Simulation summary

crystal & symmetry & case & method & remark & result \\
\hline
MgCdPI & #156 & ε_biaxial = -1%, strain plane (0001) in the ordered-cell basis & DFT (PBE) & - & cell length a 4.302 angstrom; c 8.188 angstrom \\
HfZr2N3 & Pmmn & (010) surface, 6.9 Å film & DFT (PBE) & - & calculated energy gap 0.00 eV \\
calcium metavanadate (CaV₂O₆) & #12 & - & r2SCAN meta-GGA & - & calculated maximum gap around the Fermi energy 2.997 eV; calculated HOMO-LUMO gap 2.997 eV \\
Cd₂HgSSe₂ & #44 & - & PET-OMAD-S (machine-learned potential) & - & Hill shear modulus 14.63 GPa; aggregate Young's modulus Y (VRH) 40.23 GPa; Poisson's ratio (Voigt–Reuss–Hill average) 0.375; polycrystalline longitudinal sound velocity 3.414 km/s; transverse acoustic velocity vT in polycrystalline form 1.528 km/s; Debye temperature from elastic constants 170.7 K \\
CdGeCl₆ & #146 & two-dimensional crystal, 2-layer slab & PBE+D3(BJ) & doubtful & electron affinity (EA) 5.21 eV \\
CdHgSSe & R3m & - & HSE03 & - & calculated Eg^dir 0.597 eV \\
Mo2SeTe3 & P3m1 & As substituting for Se, 1 in 4 & SevenNet-l3i5+D3(BJ) (machine-learned potential) & - & substitutional energy 0.71 eV \\
δ-TiCu & #123 & neutral Ti antisite on the Cu site (Ti_Cu), 32 atoms/cell & DFT (PBEsol) & - & electronic density of states near the Fermi level (within about 0.4 eV) 1.165 states/eV per atom \\